amorphous In2O3, In atom (neighbours O at 2.12, 2.12, 2.14, 2.20, 2.25 and 2.38 Å; nearest metal In at 3.32 Å; 2.42 Å from the defect) at interstitial H (charge +1; as a hydroxyl; nearest metals In at 2.4 Å, In at 2.6 Å, In at 2.7 Å, In at 2.9 Å and In at 3.0 Å) / r2SCAN ΔSCF (remark: not checked against measurements; a learned potential made the glass; without the cell's charged background, about 0.2 eV higher per unit of positive charge) / In 3d core-level binding energy shift relative to the In average in the defect-free film: 0.07 eV
MoC (P-6m2, hexagonal), germanium diffusing by the vacancy mechanism, replacing carbon, with a carbon-site vacancy as its partner / optB86b-vdW on r2SCAN geometries (remark: the same calculation in r2SCAN missed its lab check) / activation energy of diffusion at a fixed vacancy concentration: 2.50 eV
hydrogen interstitial (H_i) in a-In-Ga-Sn-O with In:Ga:Sn = 4:1:1 / HSE06 (relaxed in HSE06) (remark: a learned potential made the glass; not checked against measurements; the RPA puts such levels lower in energy; some of its traps are shallow in r2SCAN, and may ionise in a larger cell) / standard deviation over samples of the +1/-1 transition level, between each charge's most stable site: 0.25 eV
Ni(111) (clean surface), ordered monolayer of the thiol C12H26S (R-SH → RS* + ½ H2, R = dodecyl), 2-molecule cell, 5.5 molecules/nm² / r2SCAN+rVV10 on rev-vdW-DF2 geometries (remark: not checked against measurements; not fully relaxed) / ΔE_rxn per molecule (vs uncoated surface + gas, negative if favourable): -2.78 eV
the aqueous cleavage of the Si-O bond of Si(OSiH3)3-OH (a cluster model of SiO2) by water (helped by acetic acid), 3 further explicit waters, etchant at 1 mol/L, an alternative to the lowest path found, associative path / LC-ωPBE-D3(BJ)/SMD//B3LYP-D4 (remark: this method missed its lab check) / free energy of activation ΔG_act (25 °C, max. rise from reactants or any prior minimum): 69.4 kJ mol⁻¹
a perfect crystal of hcp Ru, pulled normal to (10-15) at 0 K with the lateral lattice held and no shear, in its smallest cell, which allows no slip, tension positive / RPBE / axial stress at an applied strain of 13.5%: 35.0 GPa / axial stress at an applied strain of 15%: 33.0 GPa / axial stress at an applied strain of 18%: 30.1 GPa
amorphous Ga-Zn-O with Ga:Zn = 5:1, Ga atom (with a share of the trapped electrons; neighbours O at 1.84, 1.86 and 1.89 Å; nearest metal Ga at 2.83 Å; 1.71 Å from the defect) at an O vacancy (charge 0; the missing O was bonded to 2 Ga and 1 Zn; nearest metals Zn at 1.6 Å, Ga at 1.7 Å, Ga at 1.7 Å, Ga at 3.2 Å and Ga at 3.7 Å) / r²SCAN (remark: a learned potential made the glass) / change in atomic-sphere s occupancy Δn_s (same atom, with the defect minus without): 0.04
α-Al2O3, zinc–hafnium defect pair (Zn_Al–Hf_Al), charge -1, spin 1/2, about C1 symmetry, nucleus: O with 3 Al at 1.81 to 1.94 Å and 1 Hf at 2.08 Å, 2.08 Å from the atom with the most spin / DD-PBE0 on HSE06 geometries / isotropic part of the ¹⁷O hyperfine tensor: 2.70 MHz / axial component of the ¹⁷O hyperfine tensor, (A∥ − A_iso)/2: -6.12 MHz / ¹⁷O C_Q: 2.13 MHz / Voronoi spin population of the atom: 0.071 electrons